Simulation summary

the reaction CH3NCH2* + O* → CH3NCH* + OH* on W(110) was studied in rev-vdW-DF2 (remark: this method missed its lab check), where its E_act vs. separately adsorbed reactants equals 1.55 eV.
RuOF₄* + Si* -> RuOF₃* + SiF* on Ru (0001) was studied in RPBE//rev-vdW-DF2, where its E_act vs. separately adsorbed reactants equals 0.41 eV.
Within rev-vdW-DF2, the reaction Mo(acac)2* + O* → Mo(acac)* + CH3C(O)2CHC(CH3)O* on Mo(110) (acac: acetylacetonate) (remark: this method missed its lab check; the saddle has no imaginary mode on a rigid slab; the saddle is only one stage's, and another may be higher; DFT didn't follow the whole path) is found to have an E_act vs. separately adsorbed reactants of 2.91 eV.
Within optB88-vdW//rev-vdW-DF2, the reaction acac* + HCOOH* → Hacac* + HCOO* on Ir(211) (Hacac: acetylacetone (enol), acac: acetylacetonate) (remark: the same calculation in rev-vdW-DF2 missed its lab check; the saddle is mainly another motion than the bond's breaking) is found to have an E_act vs. separately adsorbed reactants of 0.31 eV.
the reaction HCOOH* + Cl* → HCOO* + HCl* on Rh(111) precovered with 6.0 Cl per nm² (1.01 nm² cell) was studied in optB88-vdW//rev-vdW-DF2 (remark: the same calculation in rev-vdW-DF2 missed its lab check on clean surfaces' barriers), where its E_act vs. separately adsorbed reactants equals 0.81 eV, its E_a of the reverse step, with the products adsorbed apart as the reference equals 0.42 eV and its ΔE_a,app (covered − clean), with gas-phase reference states equals 0.47 eV.
Within RPBE//rev-vdW-DF2, the Langmuir-Hinshelwood step hfac* + N₂H₄* → Hhfac* + NH₂NH* on Cu(111) (Hhfac: hexafluoroacetylacetone (enol), hfac: hexafluoroacetylacetonate) (remark: a lower minimum lies just before the saddle) is found to have an E_act vs. separately adsorbed reactants of 0.38 eV.
Within rev-vdW-DF2, the reaction TiNBr₂* + H* → TiNBr* + HBr* on the N/Ti-terminated TiN(100) surface (remark: this method missed its lab check; freeing the products takes more than this barrier; only an estimate, as no saddle converged; a reactant or product has no intact minimum) is found to have an E_act vs. separately adsorbed reactants of 2.16 eV.
the reaction SiN(CH3)2* + H* → HN(CH3)2* + Si* on Si-terminated TaSi2(10-12) was studied in r²SCAN+rVV10//rev-vdW-DF2 (remark: the same calculation in rev-vdW-DF2 missed its lab check; the saddle is only one stage's, and another may be higher; DFT didn't follow the whole path), where its E_act vs. separately adsorbed reactants equals 1.60 eV.
Within RPBE//rev-vdW-DF2, the reaction RhF₆* + H* → RhF₅* + HF* on the Al/Rh-terminated RhAl(110) surface (remark: the surface itself rearranges; only an estimate, as no saddle converged; the top lies below the separated reactants or products) is found to have an E_act vs. separately adsorbed reactants of -0.43 eV.
the reaction Ti(N(CH3)2)2Cl2* + H* → Ti(N(CH3)2)Cl2* + HN(CH3)2* on Si-terminated C54-TiSi2(111) was studied in RPBE//rev-vdW-DF2, where its E_act vs. separately adsorbed reactants equals 1.16 eV.
the reaction Co(acac)* + H* → Co* + Hacac* on Co/Si-terminated CoSi(100) (Hacac: acetylacetone (enol), acac: acetylacetonate) was studied in optB88-vdW//rev-vdW-DF2 (remark: the same calculation in rev-vdW-DF2 missed its lab check; the saddle is only one stage's, and another may be higher; DFT didn't follow the whole path), where its E_act vs. separately adsorbed reactants equals 1.81 eV.
the reaction SiI* + H* → HI* + Si* on Si-terminated ZrSi2(021) (axes c < a < b) was studied in rev-vdW-DF2 (remark: this method missed its lab check; a lower path, on which other bonds change too, may exist; only an estimate, as no saddle converged), where its E_act vs. separately adsorbed reactants equals 1.62 eV.
Within optB88-vdW//rev-vdW-DF2, the reaction Al(CH3CH(CH2)CH3)3Cl* + Ti(N(CH3)2)2Cl* → Ti(CH3CH(CH2)CH3)(N(CH3)2)2Cl* + Al(CH3CH(CH2)CH3)2Cl* on Al-terminated γ-TiAl(110) (remark: the same calculation in rev-vdW-DF2 missed its lab check; a lower minimum lies just before the saddle) is found to have an E_act vs. separately adsorbed reactants of 1.56 eV.
Within rev-vdW-DF2, the Langmuir–Hinshelwood step Al(CH₃)(a) + H(a) → Al(a) + CH₄(a) on the Al-terminated (110) face of Al₃Ti (remark: this method missed its lab check; a lower path, on which other bonds change too, may exist) is found to have an E_act vs. separately adsorbed reactants of 1.83 eV.
Within optB88-vdW//rev-vdW-DF2, the reaction CoCl₂* + H* → CoCl* + HCl* on the Al/Co-terminated CoAl(110) surface (remark: the same calculation in rev-vdW-DF2 missed its lab check; the program warned about an electronic state) is found to have an E_act vs. separately adsorbed reactants of 2.05 eV.
Within optB88-vdW//rev-vdW-DF2, the surface step Al(CH₃)₂* + CuCl* → Al(CH₃)₂Cl* + Cu* on the aluminum-terminated (001) face of θ-CuAl₂ (remark: the same calculation in rev-vdW-DF2 missed its lab check; the saddle is only one stage's, and another may be higher; a lower minimum lies just before the saddle; DFT didn't follow the whole path; the top lies below the separated reactants or products) is found to have an E_act vs. separately adsorbed reactants of -0.05 eV.
the reaction of adsorbed Ta(CH₃O)₅ with adsorbed H to form adsorbed Ta(CH₃O)₄ and adsorbed CH₃OH on the Al-terminated (110) facet of Al₃Ta was studied in RPBE//rev-vdW-DF2, where its E_act vs. separately adsorbed reactants equals 1.83 eV.
the reaction of adsorbed NH₃ with adsorbed F to form adsorbed NH₂ and adsorbed HF on the Si-terminated (111) facet of CoSi₂ was studied in r²SCAN+rVV10//rev-vdW-DF2 (remark: the same calculation in rev-vdW-DF2 missed its lab check; a lower minimum lies just before the saddle), where its E_act vs. separately adsorbed reactants equals 1.36 eV.
Within rev-vdW-DF2, the elementary step Si₂H₆* + I* → SiH₃SiH₂* + HI* on hexagonal MoSi₂(101̄1) with Si termination (remark: this method missed its lab check; the surface itself rearranges) is found to have an E_act vs. separately adsorbed reactants of 1.47 eV.
Within RPBE//rev-vdW-DF2, the surface reaction Al(N(CH₃)₂)(ads) + H(ads) → Al(ads) + HN(CH₃)₂(ads) on Al₃Sc(111) with Al/Sc termination (remark: the saddle is only one stage's, and another may be higher; a lower path, on which other bonds change too, may exist; DFT didn't follow the whole path) is found to have an E_act vs. separately adsorbed reactants of 1.66 eV.
the reaction Ni(acac)2* + H* → Ni(acac)* + Hacac* on Ni(111) (Hacac: acetylacetone (enol), acac: acetylacetonate) was studied in RPBE//rev-vdW-DF2 (remark: close to its periodic image, so may depend on the cell's size; the saddle is only one stage's, and another may be higher; DFT didn't follow the whole path), where its E_act vs. separately adsorbed reactants equals 0.56 eV.